Computed values

crystal & symmetry & system & functional & result \\
\hline
BaYSe$_2$F & P4/mmm & under biaxial strain of -2% in the (001) plane & HISS & theoretical band gap 2.67 eV \\
FeSi-type RuGe & - & - & PET-OMat-S (machine-learned potential) & volume 14.6 Å³ per atom \\
Zn$_5$S$_2$Se$_2$Te & Imm2 & - & r2SCAN+rVV10 & formation energy -0.81 eV per atom \\
Rb$_2$MoI$_4$Br$_2$ & I4/mmm & - & HSE06 & magnetic moment 0.22 μB per atom \\
MgZn$_2$S$_2$Te & Imm2 & -0.8% strain applied along the [100] axis & PET-OMAD-S (machine-learned potential) & energy relative to the unstrained cell 0.339 meV/atom; uniaxial stress, positive in tension -0.590 GPa \\
Co$_4$Ti$_3$Fe & Im-3m & at the lattice parameters of Co$_4$Mn$_3$Fe & PBEsol & theoretical band gap 0.00 eV \\
Be2ZnSSe2 & Cmc21 & - & mBEEF & hole mass (harmonic mean over directions) 0.572 m_e \\
CaSc$_2$Au$_3$ & P4/mmm & at the lattice parameters of CaY$_2$Au$_3$ & r2SCAN & density of states within about 0.2 eV of the Fermi level 0.706 states/eV per atom; Drude plasma energy (in the basal plane) 5.146 eV; resistivity times mean free path, ρλ (in the basal plane) 11.19 10⁻¹⁶ Ω m² \\
BeCdSn$_2$Sb$_4$ & I-4 & - & r2SCAN & density 5.591 g/cm³; mean distance to the nearest neighbour 2.612 Å; lattice constant a 6.292 Å; lattice constant c 12.69 Å; mean distance from the Sb site to its first shell of neighbours 2.485 Å \\
Ag2VPO6 & C2/m & +1% biaxial strain in the (010) plane & PBEsol & energy relative to the unstrained cell 0.814 meV/atom; mean in-plane stress, positive in tension 1.041 GPa \\
Cr$_3$WSb$_8$ & P422 & under biaxial strain of -1.2% in the (110) plane & PBEsol & lowest optical phonon at the zone centre (negative if imaginary) 60.93 cm⁻¹ \\
CaPtCu$_2$ & R3m & - & HISS & density of states within about 0.2 eV of the Fermi level 0.273 states/eV per atom; mean Fermi velocity 8.618 10⁵ m/s \\